Calculated properties

compound & case & theory & remark & result \\
\hline
the gas-phase ligand exchange Pt(CH3)2(cod) + AlH3 → PtH(CH3)(cod) + AlH2(CH3) & cod: 1,5-cyclooctadiene & PBE0-D3(BJ)//ωB97X-D3(BJ) & not checked against measurements & enthalpy of reaction at 298 K -40.8 kJ mol⁻¹ \\
bimolecular gas-phase exchange SiHCl$_3$ + Al(CH$_3$)$_3$ → SiHCl$_2$CH$_3$ + Al(CH$_3$)$_2$Cl & - & PBE0-D3(BJ)//ωB97X-D3(BJ) & not checked against measurements & enthalpy of reaction at 298 K -94.3 kJ mol⁻¹ \\
gas-phase reaction Al(MeCp) → Al + MeCp & - & PBE0-D3(BJ) & not checked against measurements & reaction enthalpy at 298 K 379.7 kJ mol⁻¹; reaction entropy change, ΔS$_r$, at 298 K and 1 bar 148 J/(mol K) \\
gas-phase reaction TaH3Cp2 → TaH3Cp + Cp & - & r2SCAN-D4//PBE0-D3(BJ) & not checked against measurements & reaction enthalpy at 298 K 447.8 kJ mol⁻¹ \\
the gas-phase ligand exchange Ru(acac)2(CO)2 + Si2H6 → RuH(acac)(CO)2 + CH3C(O)CHC(CH3)OSiH2SiH3 & acac: acetylacetonate & PW6B95-D3(BJ)//ωB97X-D3(BJ) & not checked against measurements & enthalpy of reaction at 298 K 21.7 kJ mol⁻¹ \\
the gas-phase reaction Al(iPr-amd)(CH3)2 → Al(CH3)3 + CH3CH(CH3)NCNCH(CH3)CH3 & iPr-amd: N,N'-diisopropylacetamidinate & ωB97M(2)//PBE0-D3(BJ) & not checked against measurements & reaction enthalpy at 298 K 268.8 kJ mol⁻¹ \\
the gas-phase ligand exchange SiCl(CH3)3 + Si2H6 → SiHCl(CH3)2 + CH3SiH2SiH3 & - & r2SCAN-D4//ωB97X-D3(BJ) & not checked against measurements & enthalpy of reaction at 298 K 13.5 kJ mol⁻¹ \\
gas-phase protolysis Pt(MeCp)(CH3)3 + HCl → Pt(CH3)3Cl + MeCpH & MeCpH: 1-methylcyclopentadiene & ωB97M-V//ωB97X-D3(BJ) & this method missed its lab check on transition metals' reaction enthalpies & enthalpy of reaction at 298 K 51.3 kJ mol⁻¹; ΔG$_r$ at 1 bar and 100 °C 33.7 kJ mol⁻¹; ΔG$_r$ at 1 bar and 200 °C 29.0 kJ mol⁻¹; ΔG$_r$ at 1 bar and 300 °C 24.6 kJ mol⁻¹; ΔG$_r$ at 1 bar and 400 °C 20.2 kJ mol⁻¹ \\
gas-phase reaction TiH4 + H2S → TiH3(SH) + H2 & - & ωB97M-V//PBE0-D3(BJ) & not checked against measurements & reaction enthalpy at 298 K -131.2 kJ mol⁻¹; ΔG (298 K, 1 bar) -131 kJ mol⁻¹; ΔG (500 K, 1 bar) -131 kJ mol⁻¹; ΔG (700 K, 1 bar) -133 kJ mol⁻¹ \\
gas-phase reaction HfCpCl3 + HOSiH2OSiH2OH → Hf(OSiH2OSiH2OH)Cl3 + CpH & second reactant: a molecular model of a pair of neighbouring silanols; surface modeled: silica & PBE0-D3(BJ)//ωB97X-D3(BJ) & not checked against measurements; the new group bends back onto the metal, which a surface may not allow & enthalpy of reaction at 298 K -28.2 kJ mol⁻¹ \\
the gas-phase reaction Mo(MeCp)(CO)(NO) + HOSiH2OSiH2OH → MoH(OSiH2OSiH2OH)(MeCp)(CO)(NO) & second reactant: a molecular model of a pair of neighbouring silanols; surface modeled: silica & PW6B95-D3(BJ)//ωB97X-D3(BJ) & not checked against measurements & enthalpy of reaction at 298 K -127.2 kJ mol⁻¹ \\
gas-phase reaction Ru(C2H5)Cp(CO) + HOSiH2OSiH2OH → RuH(OSiH2OSiH2OH)(C2H5)Cp(CO) & second reactant: a molecular model of a pair of neighbouring silanols; surface modeled: silica & PW6B95-D3(BJ)//ωB97X-D3(BJ) & not checked against measurements; a species has a lower, rearranged form & enthalpy of reaction at 298 K 25.7 kJ mol⁻¹ \\
gas-phase reaction CH3N(CH3)CH2CHNCH3 → HN(CH3)2 + CH2CHNCH2 & - & rev-vdW-DF2//PBE0-D3(BJ) & not checked against measurements & reaction enthalpy at 298 K 78.2 kJ mol⁻¹ \\
gas-phase oxidative addition Ir(C2H4)(acac) + HCl → IrH(C2H4)(acac)Cl & acac: acetylacetonate & PBE0-D3(BJ)//ωB97X-D3(BJ) & the same calculation in ωB97M-V missed its lab check on transition metals' reaction enthalpies & enthalpy of reaction at 298 K -199.2 kJ mol⁻¹ \\
gas-phase reaction HN(CH3)2 → CH3NCH2 + H2 & - & CCSD(T)//PBE0-D3(BJ) & not checked against measurements & reaction enthalpy at 298 K 96.5 kJ mol⁻¹ \\
gas-phase reaction ZnHCl → Zn + HCl & - & CCSD(T)//PBE0-D3(BJ) & not checked against measurements & reaction enthalpy at 298 K 117.4 kJ mol⁻¹ \\
gas-phase reaction Al(CH3)ClF → Al(CH3)Cl + F & - & PBE0-D3(BJ) & not checked against measurements & reaction enthalpy at 298 K 629.5 kJ mol⁻¹; reaction entropy change, ΔS$_r$, at 298 K and 1 bar 134 J/(mol K) \\
gas-phase reaction AlH(N(CH3)2)2 → AlH(N(CH3)2)(CH3N) + CH3 & - & ωB97M-V//PBE0-D3(BJ) & not checked against measurements & reaction enthalpy at 298 K 360.9 kJ mol⁻¹ \\
gas-phase reaction Si(OMe)3(OEt) → Si(OH)(OMe)3 + C2H4 & - & PBE0-D3(BJ) & not checked against measurements & reaction enthalpy at 298 K 68.6 kJ mol⁻¹; ΔS(298 K, 1 bar) for the reaction 163 J/(mol K) \\
gas-phase reaction AlH2(Me-amd) → AlH2(CH3) + CH3NCNCH3 & Me-amd: N,N'-dimethylacetamidinate & RPBE//PBE0-D3(BJ) & not checked against measurements & reaction enthalpy at 298 K 204.2 kJ mol⁻¹ \\
gas-phase insertion pathway from Si$_2$H$_6$ + SiH$_2$ to Si$_3$H$_8$ & - & ωB97M-V//ωB97X-D3(BJ) & - & enthalpy of reaction at 298 K -223.5 kJ mol⁻¹; ΔG$_r$ at 1 bar and 100 °C -171.1 kJ mol⁻¹; ΔG$_r$ at 1 bar and 200 °C -156.5 kJ mol⁻¹; ΔG$_r$ at 1 bar and 300 °C -142.0 kJ mol⁻¹; ΔG$_r$ at 1 bar and 400 °C -127.5 kJ mol⁻¹ \\
the gas-phase insertion AlCl3 + SiH2 → Al(SiH2Cl)Cl2 & - & PW6B95-D3(BJ)//ωB97X-D3(BJ) & - & enthalpy of reaction at 298 K -176.9 kJ mol⁻¹ \\
gas-phase silylation Pt(acac)2 + SiH4 → Pt(SiH3)(acac) + Hacac & Hacac: acetylacetone (enol), acac: acetylacetonate & PBE0-D3(BJ)//ωB97X-D3(BJ) & not checked against measurements; a species has a lower, rearranged form & enthalpy of reaction at 298 K 92.2 kJ mol⁻¹ \\
the gas-phase reaction Al(CH3CH(CH3)O)Cl2 → Al(CH3CH(CH3)O)Cl + Cl & - & r2SCAN+rVV10//PBE0-D3(BJ) & not checked against measurements & reaction enthalpy at 298 K 481.9 kJ mol⁻¹ \\
gas-phase reaction Si(NEtMe)4 + NH3 → Si(NH2)(NEtMe)3 + HNEtMe & - & ωB97M(2)//PBE0-D3(BJ) & not checked against measurements & reaction enthalpy at 298 K 9.0 kJ mol⁻¹ \\
gas-phase reaction CH3N(CH3)CHCH2 → HN(CH3)2 + C2H2 & - & rev-vdW-DF2//PBE0-D3(BJ) & not checked against measurements & reaction enthalpy at 298 K 180.5 kJ mol⁻¹ \\
gas-phase reaction Se(OtBu)2 + H2O → Se(OH)(OtBu) + tBuOH & - & PBE0-D3(BJ) & not checked against measurements & reaction enthalpy at 298 K 13.5 kJ mol⁻¹; ΔS(298 K, 1 bar) for the reaction 41 J/(mol K) \\
the gas-phase reaction AsH2(OSiMe3) → AsH + SiMe3(OH) & - & CCSD(T)//PBE0-D3(BJ) & not checked against measurements & reaction enthalpy at 298 K 128.1 kJ mol⁻¹ \\
gas-phase reaction NCCHO → HCO + CN & - & rev-vdW-DF2//PBE0-D3(BJ) & not checked against measurements & reaction enthalpy at 298 K 429.4 kJ mol⁻¹ \\
gas-phase reaction SiMe3(NMe2) + HF → SiMe2F(NMe2) + CH4 & - & ωB97M(2)//PBE0-D3(BJ) & - & reaction enthalpy at 298 K -163.0 kJ mol⁻¹ \\
gas-phase reaction RuO4 + Si(NH2)3 → RuO3 + Si(O)(NH2)3 & second reactant: a molecular model of a K centre, which is a threefold Si with an unpaired electron; surface modeled: silicon nitride & r2SCAN-D4//ωB97X-D3(BJ) & not checked against measurements; the pair has a much lower bound form, so the molecule may stay on the site instead & enthalpy of reaction at 298 K -62.9 kJ mol⁻¹ \\
gas-phase reaction SiCl2(CH3)2 → C2H6 + SiCl2 & - & RPBE//PBE0-D3(BJ) & not checked against measurements & reaction enthalpy at 298 K 169.8 kJ mol⁻¹ \\